SrTiIr2Al (I-4m2, tetragonal)
functional: DFT-r2SCAN
real part of the dielectric function at 633 nm: 4.4
absorptive part ε2 of the complex permittivity for 633 nm light: 22

Sr10Bi4O3 (I4/mmm, tetragonal)
functional: r²SCAN+rVV10
distance between the nearest strontium and oxygen atoms: 2.49 angstrom
distance between the nearest strontium and bismuth atoms: 3.38 angstrom

MnSn2F6 (C2/c)
functional: r²SCAN+U
elastic stiffness C44: 13.4 GPa
elastic stiffness C55: 9.7 GPa
elastic stiffness C66: 12.3 GPa
elastic stiffness C15: -0.9 GPa
elastic stiffness C25: -3.3 GPa
elastic stiffness C35: 3.3 GPa

CuTa2F12 (P-1, triclinic)
functional: r²SCAN+rVV10
bulk modulus B0: 25 GPa

Er2MnC4 (P-1, triclinic)
functional: DFT-r2SCAN
D(EF): 0.25 per eV per atom

Sc6IrSb2 (P-62m, hexagonal)
functional: DFT-r2SCAN
logarithmic volume derivative of the magnetic moment: 0.35
B: 82.6 GPa

tetragonal Ru2Sn3
functional: DFT-r2SCAN
ωp: 0.52 eV
√⟨v_F²⟩: 2.39 ×10⁵ m/s
bulk resistivity × electron mean free path: 619 ×10⁻¹⁶ Ω m²
plasma frequency along the direction where it is lowest: 0.44 eV
maximum plasma frequency: 0.66 eV
ρ0λ along the best axis: 550 ×10⁻¹⁶ Ω m²

Zr6AgSb2 (P-62m, hexagonal)
functional: DFT-r2SCAN
number of electrons in occupied 4d states per Zr atom: 3.1
barycentre of the filled part of the Zr 4d band referenced to the Fermi energy: -1.54 eV
number of electrons in occupied 4d states per Ag atom: 9.5
barycentre of the filled part of the Ag 4d band referenced to the Fermi energy: -5.86 eV
number of electrons in occupied 5s states per Sb atom: 1.5
barycentre of the filled part of the Sb 5s band referenced to the Fermi energy: -10.19 eV

V12IrSi3 (Pmmm, orthorhombic)
functional: DFT-r2SCAN
interband contribution to ε2 at 0.5 eV: 127
interband contribution to ε2 at 0.75 eV: 68
interband contribution to ε2 at 1 eV: 57
interband contribution to ε2 at 1.25 eV: 50
interband contribution to ε2 at 1.5 eV: 46
interband contribution to ε2 at 2 eV: 31

KBi2CuS4 (Cmc2_1, orthorhombic)
functional: DFT-HSE06
calculated Eg^dir: 1.50 eV
calculated SOC-corrected band gap: 0.77 eV
calculated lowest direct bandgap including spin-orbit interaction: 0.77 eV

RbTl2VCl5 (Immm)
functional: r²SCAN+U+rVV10
heat of formation: -1.5 eV atom⁻¹

ScMg2Cu9 (R-3m)
functional: DFT-r2SCAN
heat of formation: -0.1 eV atom⁻¹

TiH2Te2 (C2/m, monoclinic)
functional: r²SCAN+rVV10
Ti 3d PDOS at EF (states/eV/Ti atom): 1.04
H 1s PDOS at EF (states/eV/H atom): 0.001
Te 5s PDOS at EF (states/eV/Te atom): 0.007
Te 5p PDOS at EF (states/eV/Te atom): 0.12

SrCoN (Pnma, orthorhombic)
functional: DFT-r2SCAN
electric field gradient (EFG) Vzz at strontium nuclei: -5.32 ×10²¹ V/m²
η of the EFG at Sr: 0.30
abs(CQ) for Sr: 39.2 MHz
highest nuclear quadrupole resonance frequency of strontium: 6.49 MHz
electric field gradient (EFG) Vzz at cobalt nuclei: -5.28 ×10²¹ V/m²
η of the EFG at Co: 0.07

Tl2P2S6 (Immm)
functional: DFT-r2SCAN
bulk modulus B0: 16 GPa

C8H7NO2 (P2_1, monoclinic)
functional: r²SCAN+rVV10
electron mass parallel to the b-axis: 4.8 m₀
effective mass of electrons at an angle of 27° to the crystallographic a axis: 22 m₀
electron effective mass along a direction 15° from [101]: 27 m₀